DFT results

| crystal | space group | method | remark | magnetic moment [μB per atom] |
|---|---|---|---|---|
| KW₂O₆ | Fm-3m | DFT (r2SCAN) | - | 0.00 |
| ZrTe | P4/nmm | r2SCAN+rVV10 | - | 0.00 |
| Bi₂MoO₆ | Aea2 | DFT (r2SCAN) | - | 0.00 |
| CaThCoH₅ | I4mm | DFT (r2SCAN) | - | 0.00 |
| RbAuP | Cmce | r2SCAN+rVV10 | - | 0.00 |
| SrZnSb₂ | P4/nmm | r2SCAN+rVV10 | - | 0.00 |
| MgTe₃ | Im-3m | DFT (r2SCAN) | - | 0.00 |
| RbAu₃Te₂ | P-3m1 | DFT (r2SCAN) | - | 0.00 |
| CuNiV2O6 | P1 | r2SCAN+U | - | 0.10 |
| CsTlO | F-43m | r2SCAN+rVV10 | - | 0.00 |
| Y₂Cu₂In | P4/mbm | DFT (r2SCAN) | - | 0.00 |
| Ca₇Zn₄Ga₄ | P-43m | r2SCAN+rVV10 | - | 0.00 |
| KBr₃ | R-3m | r2SCAN+rVV10 | - | 0.00 |
| Li2Sn2Ge | P4/mbm | DFT (r2SCAN) | - | 0.00 |
| Hg₂AuSbF₆ | R-3 | r2SCAN+rVV10 | - | 0.00 |
| KAgBr₄ | I4/mcm | r2SCAN+rVV10 | - | 0.00 |
| Tb₃InSb₄ | Pm-3m | r2SCAN+rVV10 | 4f moments left out | 0.00 |
| Ge4H4Se | Pm | optB86b-vdW | - | 0.00 |
| Ti₅N₄S | R-3m | DFT-PBEsol | - | 0.00 |
| Li₃AlSb₂ | Ibam | r2SCAN+rVV10 | - | 0.00 |
| ScF₃ | Pnma | DFT (r2SCAN) | - | 0.00 |
| K₂Mg(SeO₃)₂ | R-3m | hybrid DFT (HSE06) | - | 0.00 |
| BiBr₃ | R-3c | r2SCAN+rVV10 | - | 0.00 |
| YZr₂N₃ | I4/mmm | DFT (r2SCAN) | - | 0.00 |
| MoO3 | Pm-3m | DFT (r2SCAN) | - | 0.00 |
| TlLaCdSe₃ | Cmcm | DFT (r2SCAN) | - | 0.00 |
| BaInGa₃ | I-4m2 | DFT (r2SCAN) | - | 0.00 |
| Li₉NS₃ | Pm-3m | DFT (r2SCAN) | - | 0.00 |
| YAsS | P4/nmm | DFT (r2SCAN) | - | 0.00 |
| Y₂N | I4₁/amd | DFT (r2SCAN) | - | 0.31 |
| ReGa₃ | P4₂/mnm | DFT (r2SCAN) | - | 0.00 |
| Cs₄NaBiSe | R3m | hybrid DFT (HSE06) | - | 0.00 |